Mg6 S1 Se5 (#12), (010) surface, film thickness 5.7 Å by SCAN → calculated min. direct gap 0.740 eV
Ge3 S1 Te2 (#1), phosphorus substituting for sulfur (PS) (site 2 of 2), 1 in every 8 substituted by rev-vdW-DF2 → calculated widest DOS gap near the Fermi level E_F 0.289 eV, calculated HOMO-LUMO gap 0.000 eV
Co2 Ge4 Ni1 Pt1 (#6) by LAK (remark: doubtful: it includes the strain energy of another functional's geometry) → energy relative to the composition-weighted average of PtNi3Ge4 and PtCo3Ge4 in their Pm forms -4.405 meV per atom
Al2 Ir1 Ti1 (#119), (100) surface, film thickness 9.7 Å by GGA-PBEsol → surface energy σ 2.0 J/m²
Zr3Fe2Rh (P4/mmm), (110) surface, 9.0 Å film by GGA-PBEsol → DOS near E_F (about ±0.2 eV) 0.765 states/eV per atom, highest spin moment of any atom 0.000 Bohr magnetons
Sn2Si3C2Ge3 (C2), Sb substituting for Sn, 1 in 6 by r2SCAN+rVV10 → substitution energy 0.7 eV
AgAlTe2 (I-42d), Cd substituting for Ag, 1 in 8 by PET-OMat-S (machine-learned potential) → substitution energy 0.1 eV
Ca2AsI (R-3m), (11-20) surface, 4.3 Å film by HISS+SOC → calculated E_gap 2.2 eV
ordered In0.4Ga0.6As0.6Sb0.4 (#44), (100) surface, film thickness 4.2 Å by r²SCAN → average nearest-neighbor distance 2.491 Å, z_max − z_min of the slab's atomic positions 2.951 Å, shortest interatomic distance 2.388 Å
Al1 Ir1 La1 (#189), (10-10) surface, film thickness 12.2 Å by GGA-PBEsol → work function 2.6 eV
Ni1 Pd9 Ta2 (#123), neutral antisite tantalum on the nickel sublattice (TaNi), 48-atom simulation cell, with respect to the elemental phases by GGA-PBEsol → defect formation enthalpy ΔH_f -1.2 eV
LaPt2Zn3 (P6/mmm), Ag substituting for Zn, 1 in 18 by LDA → DOS near E_F (about ±0.4 eV) 0.477 states/eV per atom